| compound | space group | theory | result |
|---|---|---|---|
| Sc2IrAgGa4 | Amm2 | r2SCAN | calculated band gap 0.00 eV |
| SrLa6Te8 | Fm-3m | r2SCAN+rVV10 | mean Bader charge (Sr) 1.43 e; mean Bader charge (La) 1.58 e; mean Bader charge (Te) -1.37 e |